First-principles data

PET-MAD-S 1.6 (machine-learned potential) run on In₃PAsSb in Cm, (010) facet, d_slab = 4.4 Å finished: γ_surf = 0.47 J/m2
GGA-PBEsol run on ordered Ta₀.₅Nb₀.₅As₀.₂₅P₀.₇₅ in C2 finished: a-axis length = 4.731 Å, cell parameter along the b axis = 11.37 Å, cell parameter along the c axis = 4.731 Å
SevenNet-l3i5 (machine-learned potential) run on ordered Sn₂.₂₅Si₀.₇₅O₄ in C222, Hᵢ× center, supercell size: 28 atoms, reference: pure elements finished: formation energy E_f = 1.23 eV
GGA-PBE run on TiPt, (100)-cut slab, thickness ≈ 9 Å finished: a-axis length = 2.774 Å, cell parameter along the b axis = 4.884 Å, average nearest-neighbor distance = 2.683 Å, vertical distance between the top and bottom atoms = 7.005 Å
LDA run on MoNi4 in I4/m, (001) surface, 5.3 Å film (remark: doubtful: it includes the strain energy of another functional's geometry) finished: γ_surf = 3.19 J/m2
PET-OMat-S (machine-learned potential) run on Au2P3 in C2/m, Cd substituting for Au (2-fold site), 1 in 12 finished: ΔE_sub = 0.30 eV
GGA-PBE run on Ir2GaPb in P-6m2, (11-20) surface, 3.9 Å film finished: DOS near EF (about ±0.2 eV) = 0.854 states/eV per atom
r2SCAN+rVV10 run on Ti2NbAl8 in Cm finished: DOS near EF (about ±0.4 eV) = 0.399 states/eV per atom
PBE0@PBE run on PbSe in Cmcm, isolated sheet, 3 layers thick finished: calculated minimum direct band gap = 2.061 eV; vs lab value: bulk PbSe (rocksalt, Fm-3m): smallest direct gap = 0.29 eV (300 K, direct)
SCAN run on Y₂AsBr₃ in P4/mmm, Sn(As) center, on 1 of 4 sublattice sites finished: DOS near EF (about ±0.4 eV) = 0.153 states/eV per atom
r²SCAN run on VO₂, (100)-cut slab, approx. thickness 11 Å, S instead of the outermost O finished: calculated VBM–CBM gap = 0.00 eV
GGA-PBEsol run on MgAl₃B₈ in Pmmm, V(Al)× center (site 1 of 2), supercell of 48 atoms finished: DOS near EF (about ±0.4 eV) = 0.111 states/eV per atom
PBE+D3(BJ) run on MoSeTe in P6₃mc, isolated sheet, layer number N = 1 finished: cleavage energy Ecl = 0.62 J/m2
HSE06@PBE run on baddeleyite-type NbNO in P2₁/c, (010) facet, d_slab = 7.5 Å finished: electron affinity (EA) = 1.90 eV
GFN1-xTB (tight binding) run on B6N3As2P in P31m finished: average electron effective mass = 0.56 m_e
LDA run on GeSi2N4 in P21/m, (010) surface, 6.0 Å film finished: E_vac − E_VBM = 6.33 eV
GGA-PBEsol run on AgGaTe2 in I-42d finished: enthalpy of formation = -0.21 eV/atom; vs lab value: formation enthalpy = -140.2 kJ/mol
GGA-PBE run on Ti₂TaVSi₄ in Pmm2, Vac(Ta)× center, supercell of 32 atoms finished: DOS near EF (about ±0.4 eV) = 0.622 states/eV per atom
PBEsol+D3(BJ) run on In in P6₃/mmc, (0001) facet, d_slab = 19.4 Å finished: γ_surf = 0.78 J/m2; vs lab value: In (I4/mmm): mean surface energy = 0.674 J/m² (high temperature, near melting point)
PBEsol+D3(BJ) run on AlGaO₃ in R3c, (112̄0) facet, d_slab = 9.8 Å finished: electron affinity (EA) = 4.85 eV
GGA-PBEsol run on Ti₂ZrCN₂ in I4/mmm, (110) facet, d_slab = 6.6 Å finished: γ_surf = 1.29 J/m2
HSE06@PBE run on NaSbO₂ in C2/c, (001) facet, d_slab = 4.4 Å finished: calculated minimum direct band gap = 3.673 eV
r²SCAN run on AlBN₂ in R3m, Al(B)× center, supercell size: 28 atoms, reference: pure elements finished: formation energy E_f = -1.57 eV
PBE+D3(BJ) run on ordered GaSe₀.₇₅S₀.₂₅ in P3m1, Pb(Ga) center (site 3 of 4), on 1 of 16 sublattice sites (remark: doubtful: the moment doesn't fit the electron count, so bands are partly filled on this k-mesh) finished: total spin magnetic moment of the cell = 0.667 μ_B, largest local magnetic moment (spin contribution) = 0.091 μ_B